Crystal, System, Method, Remark, Pb–S distance at Pb with 5 neighbours [angstrom], Distance from 5-fold coordinated lead to the nearest selenium atom [angstrom], Longest Pb–Se contact around Pb in 5-fold coordination [angstrom], Ge–Se distance at Ge with 5 neighbours [angstrom], Distance from 5-fold coordinated germanium to the nearest sulfur atom [angstrom], Longest Ge–S contact around Ge in 5-fold coordination [angstrom]
SnS-type PbGeSSe monolayer in which Ge and S sit on the upper side and Pb and Se on the lower side, "uniform P reversal, clamped lattice, saddle-point structure", r2SCAN+rVV10, not checked against measurements, 2.62, 2.98, 3.08, 2.48, 2.66, 3.45